First-principles data

DFT-PBE gives hexagonal Ge₃Zr₅ [P6₃/mcm] (under uniaxial strain of +3% in the [0001] direction, other dimensions fixed) an average DOS within approximately ±0.4 eV of the Fermi level of 0.566 states/eV per atom and a uniaxial stress σ (positive in tension) of 6.270 GPa.
MACE-MPA-0 (machine-learned potential) gives rhombohedral AgCo₂Ni [R3m] a formation enthalpy of 0.21 eV atom⁻¹.